Simulation summary

1. MoRu4Co (R3), -0.8% biaxial strain parallel to (0001): GGA-PBEsol atomic volume 13.0 Å³ per atom